At the r2SCAN meta-GGA level, NdPt₂B [P6₂22, hexagonal] shows a crystal density of 13.20 g/cc, an energy above the convex hull of competing phases of -59 meV atom⁻¹ and a density of states at the Fermi level of 0.25 per eV per atom. According to r2SCAN+U+rVV10, FeBrCl [Cmc2₁, orthorhombic] has a crystal density of 4.02 g/cc and an energy above the convex hull of competing phases of 10 meV atom⁻¹. According to r2SCAN+rVV10, SrLa₂Te₃ [C2/m, monoclinic] has a crystal density of 5.98 g/cc, an energy above the convex hull of competing phases of 35 meV atom⁻¹, a cohesion energy of 4.84 eV/atom and a density of states at the Fermi level of 0.51 per eV per atom. According to r2SCAN meta-GGA, CaLaFeTaO₆ [Pc, monoclinic] has a crystal density of 6.80 g/cc, an energy above the convex hull of competing phases of 36 meV atom⁻¹ and a cohesion energy of 6.61 eV/atom. At the r2SCAN meta-GGA level, In₈Te [I4/mmm, tetragonal] shows a crystal density of 7.02 g/cc, a cohesion energy of 2.39 eV/atom and a density of states at the Fermi level of 0.46 per eV per atom. At the r2SCAN meta-GGA level, Rb₂PbO₃ [Cmc2₁, orthorhombic] shows a crystal density of 5.78 g/cc, an energy above the convex hull of competing phases of -43 meV atom⁻¹ and a cohesion energy of 3.49 eV/atom. As measured, Rb2PbO3 (Pnma) has a density of 5.69 g/cm³ (directly measured, not X-ray density). At the r2SCAN+rVV10 level, RbHg₂Br₅ [P2₁/m, monoclinic] shows a crystal density of 5.65 g/cc, an energy above the convex hull of competing phases of 11 meV atom⁻¹ and a cohesion energy of 2.13 eV/atom. According to r2SCAN meta-GGA, Th₃IrSe₂ [C2/m, monoclinic] has a crystal density of 10.52 g/cc, an energy above the convex hull of competing phases of -14 meV atom⁻¹, a cohesion energy of 6.59 eV/atom and a density of states at the Fermi level of 0.46 per eV per atom. According to r2SCAN+rVV10, HgCdS₂ [P3m1, trigonal] has a crystal density of 6.18 g/cc, an energy above the convex hull of competing phases of 25 meV atom⁻¹ and a cohesion energy of 2.55 eV/atom. At the r2SCAN meta-GGA level, MnRhSi [Pnma, orthorhombic] shows a crystal density of 7.39 g/cc, an energy above the convex hull of competing phases of -89 meV atom⁻¹, a cohesion energy of 5.16 eV/atom and a density of states at the Fermi level of 0.27 per eV per atom. At the r2SCAN+rVV10 level, TiAsTe [Immm, orthorhombic] shows a crystal density of 6.92 g/cc, an energy above the convex hull of competing phases of -14 meV atom⁻¹, a cohesion energy of 4.29 eV/atom and a density of states at the Fermi level of 0.11 per eV per atom. According to r2SCAN meta-GGA, ZnC2O4 [P21/c] has a crystal density of 3.50 g/cc, an energy above the convex hull of competing phases of 81 meV atom⁻¹ and a cohesion energy of 5.34 eV/atom.